At the GGA-PBE level, CrFeTe2(10-10) [P-3m1] (film thickness 3.5 Å) shows a density of states within about 0.2 eV of the Fermi energy of 0.569 states/eV per atom, a spin polarization near E_F of -34.30 % and a largest atomic spin magnetic moment of 3.547 Bohr magnetons.
At the GGA-PBEsol level, δ′-Ti2N [I41/amd] shows a density of states within about 0.2 eV of the Fermi energy of 0.413 states/eV per atom.
According to r²SCAN, W2Ta(10-10) [P-3m1] (film thickness 7.9 Å) has a density of states within about 0.2 eV of the Fermi energy of 0.903 states/eV per atom.
According to GGA-PBEsol, Ni3Sn3Bi(010) [Cm] (film thickness 6.1 Å) has a density of states within about 0.2 eV of the Fermi energy of 0.646 states/eV per atom.
At the GGA-PBE level, the (110) surface of IrCuAl2 [Cmme] (4.3 Å film) shows a density of states within about 0.2 eV of the Fermi energy of 0.586 states/eV per atom.
At the vdW-DF-cx level, a sheet of HfSeTe [P3m1] (4 layers) shows a density of states within about 0.2 eV of the Fermi energy of 0.197 states/eV per atom.
At the GGA-PBE level, TaTiRu2 [P4/mmm] shows a density of states within about 0.2 eV of the Fermi energy of 0.826 states/eV per atom and an average Fermi velocity of 2.969 10⁵ m/s.
According to WC, a (110) film of AuInSn2 (about 7 Å thick (on the ordered crystal's own axes), with Ag for the outermost In) (remark: doubtful) has a density of states within about 0.2 eV of the Fermi energy of 0.517 states/eV per atom.
At the optB86b-vdW level, Zr6CN5(100) [C2/m] (film thickness 14.7 Å) (remark: doubtful: the k-mesh, or the interpolation on it, may be too coarse) shows a density of states within about 0.2 eV of the Fermi energy of 0.407 states/eV per atom.
According to rVV10, the (001) surface of Ta [Im-3m] (8.2 Å film) has a density of states within about 0.2 eV of the Fermi energy of 0.796 states/eV per atom.
According to r2SCAN+rVV10, LaRhGe3(100) [I4mm] (film thickness 8.8 Å) has a density of states within about 0.2 eV of the Fermi energy of 0.453 states/eV per atom.
At the LDA level, rock-salt lanthanum monoselenide(110) [Fm-3m] (film thickness 10.6 Å) shows a density of states within about 0.2 eV of the Fermi energy of 0.727 states/eV per atom.